Computed values

OsSr2H6 (Fm-3m), (110) slab, 10.7 Å thick layer
functional: DFT-HSE06
distance between the top and bottom atomic planes of the slab: 10.23 Å
shortest interatomic distance: 1.722 Å

GaPd2Mg (P63/mmc), neutral Mg monovacancy (VMg), 32 atoms/cell
functional: DFT-PBEsol
electronic DOS in a window of about ±0.4 eV centered on the Fermi energy: 0.390 states/eV per atom

Pb2CdSSe2 (Imm2), neutral Pb vacancy (site 1 of 2), 30-atom cell
functional: DFT-HSE06
calculated largest gap near E_F: 1.239 eV
calculated energy separation between the highest filled and lowest empty states: 0.000 eV

NiCu2Ru6 (Immm)
functional: DFT-r2SCAN
volume per atom: 13 Å3/atom

Ir2VTe4Se2 (Cm)
functional: N12
remark: doubtful: it includes the strain energy of another functional's geometry
formation energy per atom: -0.2 eV per atom

AlGa6AsSb6 (Imm2), neutral interstitial Al (Al_i), 28-atom simulation cell, with respect to the elemental phases
functional: rev-vdW-DF2
remark: doubtful: it includes the strain energy of another functional's geometry
ΔE_f: 2.1 eV

T′-lanthanum copper oxide
functional: DFT (LDA)
electronic DOS in a window of about ±0.4 eV centered on the Fermi energy: 0.332 states/eV per atom

InAgSr6 (C2/m), neutral interstitial In (In_i), 32-atom simulation cell, with respect to the elemental phases
functional: PET-MAD-S 1.6 (machine-learned potential)
ΔE_f: -0.6 eV

AgSr2SbO6 (I4/m)
functional: DFT-PBEsol
ω_max(Γ) of the simulation cell: 671.6 cm-1

Pt2SnVSe8 (C2/m), 2D sheet, thickness of 2 layers
functional: DFT-HSE06
net magnetic moment μ: 0.1 μB/atom

ZnRb2P2Se6 (P-1), neutral Se monovacancy (VSe) (site 3 of 6), 44 atoms/cell
functional: DFT-PBEsol
mean outward relaxation of the nearest neighbours around the defect: 0.093 Å
maximum host-atom displacement Δr_max: 0.498 Å

Ga3InP2As2 (Amm2), As-site Sn (SnAs), substituted fraction x = 1/8
functional: DFT-r2SCAN
lattice constant a: 4.001 Å
lattice parameter b: 8.034 Å
unit-cell edge length c: 11.55 Å
mean distance between the dopant and its 4 nearest neighbours: 2.617 Å
volumetric strain based on volume per atom: 1.567 %

GaMg2SbN4 (Pmn21), Ga-site Co (CoGa), substituted fraction x = 1/4
functional: PBEsol+U
calculated largest gap near E_F: 1.239 eV
calculated energy separation between the highest filled and lowest empty states: 1.239 eV

UPd2Si2 (Fmmm)
functional: DFT (LDA)
electronic DOS in a window of about ±0.4 eV centered on the Fermi energy: 1.559 states/eV per atom
maximum atom-resolved spin moment: 1.798 μ_B
lab value: UPd2Si2 (ThCr2Si2 type, I4/mmm): ordered moment 2 μB (for U)

InSb5Te9 (Cm)
functional: HISS
calculated E_g: 0.3 eV

Zn2BaSb2 (Pnma)
functional: PET-OMAD-S (machine-learned potential)
formation energy per atom: -0.5 eV per atom